Simulation summary

[OFR2] tetragonal B2C2Y (I4/mcm, #140): DOS near EF (about ±0.2 eV) = 0.168 states/eV per atom
[DFT (PBEsol)] SiC (Imm2), +1.6% biaxial strain in the (100) plane, other dimensions held: theoretical minimum direct energy gap = 1.541 eV [measured: unstrained SiC (cubic, F-43m): smallest direct gap = 6.0 eV (300 K)]